Simulation summary

| crystal | system | theory | remark | result |
|---|---|---|---|---|
| isolated system of one neutral ruthenium atom and one neutral tungsten atom | lowest state found, head-on (180° c.m. scattering), c.m. energies | scalar-relativistic r2SCAN | not checked against measurements; lacks spin-orbit coupling, which matters here | distance of closest approach at 1 eV 1.666 Å; distance of closest approach at 3 eV 1.620 Å; distance of closest approach at 10 eV 1.514 Å; distance of closest approach at 30 eV 1.362 Å; distance of closest approach at 100 eV 1.151 Å |
| pair of neutral La atoms in vacuum | lowest state found, head-on (180° c.m. scattering), c.m. energies | scalar-relativistic MP2 | not checked against measurements; less sure, as one determinant describes the pair poorly | distance of closest approach at 100 eV 1.345 Å |
| isolated system of one neutral yttrium atom and one neutral indium atom | lowest state found, head-on (180° c.m. scattering), c.m. energies | scalar-relativistic r2SCAN | not checked against measurements | distance of closest approach at 1000 eV 0.692 Å; distance of closest approach at 3000 eV 0.4871 Å |
| isolated system of one neutral arsenic atom and one neutral indium atom | lowest state found, head-on (180° c.m. scattering), c.m. energies | scalar-relativistic MP2 | not checked against measurements | distance of closest approach at 1 eV 1.935 Å; distance of closest approach at 3 eV 1.818 Å; distance of closest approach at 10 eV 1.617 Å; distance of closest approach at 30 eV 1.385 Å; distance of closest approach at 100 eV 1.121 Å; distance of closest approach at 300 eV 0.895 Å |